DFT results

amorphous SiO2 with 4.1 OH per nm², carrying the product of O-H* + Mo(PhEt)2 → O-Mo(PhEt)(PhEt·H)*, reaction Mo(PhEt)(PhEt·H)* + H2 → MoH(PhEt)* + PhEt·H2, supercell area 1.45 nm², p_gas = 10 Pa by transition-state theory on ωB97M-V//r2SCAN+rVV10 (remark: not checked against measurements; one patch of a glass that a learned potential made; the precursor's own reaction is doubtful; the slab has a lower form; with estimated vibrations) → Arrhenius activation energy of desorption of the gaseous product (250 °C) 1.07 eV, log10 of the rate constant of desorption of the gaseous product in s⁻¹ (250 °C) 8.2